Calculated properties

[MACE-MPA-0 (machine-learned potential)] LiNaO4Te [I-4, tetragonal] (remark: doubtful: it relaxed to a cell whose proportions differ from the given one's by over 8%): incompressibility = 31 GPa
[MACE-MPA-0 (machine-learned potential)] ordered GaP0.8Sb0.2 [I-4m2, tetragonal]: incompressibility = 72 GPa
[PBEsol] CsNaMg2SbAs [Imm2]: incompressibility = 19 GPa
[rVV10] S2Se3TeTi3 [P3m1, trigonal]: incompressibility = 38 GPa